r²SCAN+U predicts that magnesium vanadium oxide (MgVO2) (space group Fd-3m, no. 227) has a formation energy of -2.6 eV per atom.